DFT results

- monoclinic Y₂PtGa₂ (C2/m): hybrid DFT (HSE06) density of states within about 0.2 eV of the Fermi energy 0.405 states/eV per atom
- B2 MnPd (Pm3̄m), Ti dopant on a Mn site, 1-in-16 replacement: DFT (PBEsol) (remark: not the ground state) density of states within about 0.4 eV of the Fermi energy 0.675 states/eV per atom, spin polarization near EF -41.47 %, M_tot per cell 64.84 μ_B, largest atomic spin magnetic moment 3.969 μ_B
- orthorhombic U₄CoPt₃Sn₂ (Amm2): r2SCAN+SOC (remark: doubtful) density of states within about 0.4 eV of the Fermi energy 1.311 states/eV per atom, largest atomic spin magnetic moment 2.022 μ_B, largest magnitude of the atomic orbital moment μL 1.426 μ_B
- tetragonal Au₄InSnSb₂ (I4/mmm), (1 0 0) surface plane, 14.1 Å thin film: DFT (r2SCAN) average nearest-neighbour interatomic distance 2.801 Å, height difference between the highest and lowest nuclei in the film 11.52 Å, minimum interatomic distance 2.737 Å
- trigonal Ta₂Nb₃VC₃ (P3m1): r2SCAN-L density of states within about 0.4 eV of the Fermi energy 0.420 states/eV per atom
- monoclinic BiSb₃S₂Te₄ (Pm), 2D form, 2 monolayers: HSE06+D3 cleavage energy 0.24 J/m^2
- trigonal WVS₃Se (P3m1): BEEF-vdW density of states within about 0.4 eV of the Fermi energy 0.247 states/eV per atom, spin polarization near EF -38.36 %, largest atomic spin magnetic moment 0.914 μ_B
- triclinic La₂W₂O₉ (P1̄), Ag dopant on a W site (5-fold site), 1-in-4 replacement: r2SCAN0 calculated largest gap near EF 3.362 eV, calculated HOMO-LUMO energy gap ΔEHL 3.362 eV, M_tot per cell 1 μ_B, largest atomic spin magnetic moment 0.852 μ_B
- tetragonal BaIrPtGa₂ (P4/nmm): DFT (PBEsol) softest optical mode frequency at q = 0 (negative if unstable) 52.89 1/cm
- trigonal RuCoCu₂Al₆ (P3m1): DFT (PBEsol) density of states within about 0.4 eV of the Fermi energy 0.392 states/eV per atom
- Sn2Si6C2Ge5P (Cm), far pair: mBEEF density of states within about 0.4 eV of the Fermi energy 0.149 states/eV per atom
- rhombohedral La₃Pd₂Ag (R3̄c), (112̄0) surface plane, 7.7 Å thin film: DFT (r2SCAN) (remark: doubtful: the cells may differ in a second way, such as a distortion that only some of them made, so their differences needn't come from the stated change) E_surf 0.84 J/m^2
- tetragonal Li₂TlICl₂ (I4̄2m): mBEEF E_f -1.59 eV/atom
- monoclinic RhNiCu₂ (C2/m), (0 1 0) surface plane, 5.1 Å thin film: hybrid DFT (HSE06) calculated electronic band gap 0.00 eV
- tetragonal ScTiNi₂ (P4/mmm): hybrid DFT (HSE06) density of states within about 0.2 eV of the Fermi energy 0.607 states/eV per atom, mean Fermi velocity ⟨vF⟩ 4.707 10⁵ m/s
- monoclinic Mg₃Cu₈In (Cm), neutral Cu-on-Mg antisite (next to 12 Cu, 1 In and 3 Mg), calculated in a cell of 36 atoms: DFT (r2SCAN) density of states within about 0.4 eV of the Fermi energy 0.371 states/eV per atom